Simulation summary

r2SCAN on HSE06 geometries gives a Ti atom occupying a Hf lattice site paired with a Si-on-Hf antisite in hafnon (HfSiO₄) (charge -1, spin 1/2, about Cs symmetry, nucleus: O with 1 Si at 1.63 Å, 1 Ti at 1.97 Å and 1 Hf at 2.17 Å, 1.97 Å from the atom with the most spin) (remark: in a test radical the isotropic part was over 25% off the all-electron value) an isotropic ¹⁷O hyperfine coupling a of 3.30 MHz and an axial ¹⁷O hyperfine coupling b (A∥ = a + 2b) of -2.00 MHz.
r2SCAN+rVV10 predicts that the reaction Ta-O + H2S → Ta-SH + H-O of one molecule with one Ta-O bond in a-Ta₂O₅ (at one 1.9 Å bond picked as typical, with the attacked Ta bonded to 6 O, and the leaving O to 2 Ta at an angle of 141° to the bond) (remark: a learned potential made the glass; the attacked bond doesn't fully break) has a calculated gap of the cell at Γ (at the transition state) of 3.47 eV and a calculated gap of the cell at Γ (in the product) of 2.97 eV.
rev-vdW-DF2//r2SCAN+rVV10 predicts that the reaction PH2* → PH* + H* (decomposition of an adsorbed fragment; the group's H moves to a surface Si atom that is bonded to its site) at the two atoms of one dimer (Si-PH2 and bare Si) on otherwise H-passivated 3C-SiC(001)-2×1 (1.52 nm² cell) (remark: r2SCAN+rVV10 missed its lab check on barriers; the reference surface relaxed to a lower form) has an activation barrier of 1.00 eV and a reverse barrier of 1.28 eV.
HSE06 predicts that Ti on In's site near the interface of amorphous HfO2 on amorphous In3GaZn2O8 (0.9 Å into the amorphous In3GaZn2O8 from interface 2, at a site bonded to 6 O) (remark: one site in one model; one charge is only metastable; the glass itself may hold the carrier; includes rebonding) has a vertical level above valence band of amorphous In3GaZn2O8 (charge 0 to +1) of 1.82 eV, a relaxation energy after the vertical transition (charge 0 to +1) of 1.34 eV and a mass-weighted displacement ΔQ between the charge states (+1/0) of 9.3 amu^½ Å.
PBEsol at r2SCAN's lattice predicts that Na on Mg's site next to interstitial H in MgO (Fm-3m) (charge 0, Cs symmetry, local vibrational mode: the 2nd highest of 3, a bend or wag of H across its bond to O) has a harmonic wavenumber of 1187 cm-1.
PBEsol predicts that the band of the wag of SH2 bonded to Zn (mixed with the rock of SH2 bonded to Zn; the higher in wavenumber of 2 such; one mode per cell) at the reacting site before the step S-H* + HfCl4 → S-HfCl3* + HCl on zincblende ZnS(110) surface with one H₂S adsorbed per surface Zn atom and 1/3 of the molecules dissociated to SH + H (1.2 nm² cell) (remark: not checked against measurements; rough, from few k-points) has an infrared intensity (per cell, summed over both in-plane directions) of 14 km/mol.
HSE06 on r2SCAN geometries predicts that an O atom (bonded to 4 In at 2.13 to 2.30 Å) in amorphous In₂O₃ (defect-free, quenched sample 6) (remark: such values missed their lab check; a learned potential made the glass) has a quadrupole coupling C_Q of ¹⁷O of 2.91 MHz.
r2SCAN+rVV10 predicts that a short-circuited NiAl/PbZr₀.₅Ti₀.₅O₃/NiAl (001) heterostructure with Ni-terminated NiAl and with PbZr₀.₅Ti₀.₅O₃ in the tetragonal P4mm phase (16 cation planes thick, ending in (Zr,Ti)O2 below and PbO above, ordered alloy, CsCl-type NiAl strained to fit the film, abrupt single-domain model, polarized away from the top interface, at the interface that the polarization points away from) (remark: not checked against measurements) has a distance from the film's outermost cations to the electrode's first plane of 2.38 Å, a buckling of the electrode's first plane of 0.24 Å, a Bader charge of the nearer half of the electrode of 1.74 e/nm², a mean Bader charge of the film's outermost O of -1.20 e and a greatest height of the film's O beyond its outermost cations of 0.49 Å.
r2SCAN ΔSCF on r2SCAN+rVV10 geometries gives a Ni atom (in C5H5Ni; bonded to 5 C, and to 3 Si of the surface) of the adsorbed product of the step Si-H* + NiCp2 → Si-Ni(C5H5)* + CpH on Si(100)-(2×1) with two H atoms per dimer, one at each end (coverage 0.85 per nm²) (remark: its lab check passed, but had no case like this; its calibration, in a metal, may not carry over; the product may have lower forms; less sure for a transition metal in a compound) a core-level Ni 2p3/2 binding energy (from the vacuum level of the adsorbate-free surface, calibrated to one measured line) of 858.15 eV.
RPBE on rescaled r2SCAN geometries predicts that diffusion of interstitial Ar in IrSi (Pnma, orthorhombic) (on the way Ar takes a site of Si and pushes that atom out) (remark: not checked against measurements; the small cell strains the interstitial, raising its energy; the small cell strains the saddle, raising its energy; a lower path may have been missed) has a migration barrier for diffusion in three dimensions (without zero-point energy) of 3.01 eV and a migration barrier for diffusion in three dimensions (with zero-point energy from r2SCAN) of 3.00 eV.
PBEsol gives wurtzite AlN with Mg on 16.7% of the cation sites and Ti on 16.7% of the cation sites ((0001) film at +1% biaxial strain, one quasi-random Al32Mg8Ti8N48 cell, lowest unconstrained path found for polarization reversal in 48 formula units) (remark: not checked against measurements) a switching barrier of 61.9 meV per formula unit.
PBEsol on r2SCAN geometries predicts that dissolved Bi in Mo (Im-3m) (remark: the same calculation in r2SCAN missed its lab check on differences between solutes) has an equilibrium activation energy of diffusion by vacancies, from its most stable site of 3.88 eV.
r²SCAN predicts that an O atom (neighbours Ga at 1.86 Å (which has 4 O), Ga at 1.86 Å (4 O), Ga at 1.93 Å (4 O)) in amorphous Ga₂O₃ (defect-free, quenched sample 6) (remark: not checked against measurements; a learned potential made the glass) has an initial-state O 1s binding-energy shift (relative to its element's mean in the defect-free film) of 0.57 eV.
PBEsol on HSE06 geometries gives a Mg atom occupying a Ti lattice site paired with a Mg atom occupying a Ti lattice site in rutile TiO₂ (charge -1, spin 1/2, about C1 symmetry) (remark: this charge is never the stable one) a net spin on all the Mg atoms of 0.01 electrons, a net spin on all the O atoms of 1.01 electrons and a net spin on all the Ti atoms of -0.02 electrons.
rev-vdW-DF2 gives the OOH adsorbate on Ir(111) precovered with acetylacetonate (acac) at an areal density of 3.1 nm⁻² (1.61 nm² cell, acac: acetylacetonate) (remark: the layer rearranges into a lower form than its reference; an adsorbed state may be short-lived; the layer has a lower arrangement that the search missed; the search may have missed a lower arrangement of the layer) a net Bader charge on the adsorbate of -0.54 e, a work function change on adsorption of 0.00 eV and a highest harmonic wavenumber of the adsorbate of 3222 cm-1.
r²SCAN gives a Sc atom occupying a Hf lattice site paired with a Lu atom occupying a Hf lattice site in monoclinic HfO₂ (in its lowest form at each charge) (remark: the pair may not be bound; not checked against measurements) a lowest principal value of the elastic dipole (positive if it expands the crystal) (charge -2, Fermi level at the valence band top) of 4.8 eV, a middle principal value of the elastic dipole (positive if it expands the crystal) (charge -2, Fermi level at the valence band top) of 5.7 eV and a highest principal value of the elastic dipole (positive if it expands the crystal) (charge -2, Fermi level at the valence band top) of 14.3 eV.